Calculations on amorphous Ge44Sb20Se6Te30 with r²SCAN+rVV10 (remark: a learned potential made the glass) yield a harmonic c_V at 500 K of 0.248 J/(g K) and a harmonic c_V at 600 K of 0.249 J/(g K).
Calculations on amorphous Al0.56B0.22Y0.22O1.5 with r²SCAN+rVV10 (remark: a learned potential made the glass) yield a Cahill-Watson-Pohl minimum thermal conductivity at T = 300 K of 1.2 W/m-K, a Cahill-Pohl minimum thermal conductivity at high temperature of 1.5 W/m-K, a longitudinal sound velocity v_l of 6.69 km s⁻¹ and a transverse speed of sound of 3.55 km s⁻¹.